## interstitial H in amorphous In2O3 (in cells of 150 atoms), 150-atom sample no. 4
HISS results
remark: a learned potential made the glass; the activation energy is too high, to judge by measurements on In-Ga-Zn oxides
migration energy for long-range transport measured from the global-minimum site, charge state +1: 1.46 eV

## amorphous tin zinc oxide (Sn:Zn = 1:1 in atomic ratio) with interstitial hydrogen, sample #4, 155 atoms
DFT-HSE06 results
remark: a learned potential made the glass; the activation energy is too high, to judge by measurements on In-Ga-Zn oxides
migration energy for long-range transport measured from the global-minimum site, charge state +1: 1.31 eV

## interstitial H in amorphous In-Al-Zn oxide (In:Al:Zn = 3:1:2), 154-atom sample no. 5
DD-PBE0 results
remark: a learned potential made the glass; the activation energy is too high, to judge by measurements on In-Ga-Zn oxides
migration energy for long-range transport measured from the global-minimum site, charge state +1: 1.29 eV

## amorphous indium tungsten oxide (In:W = 5:1 in atomic ratio) with interstitial hydrogen, sample #1, 165 atoms
DD-PBE0 results
remark: a learned potential made the glass; the activation energy is too high, to judge by measurements on In-Ga-Zn oxides
migration energy for long-range transport measured from the global-minimum site, charge state +1: 1.40 eV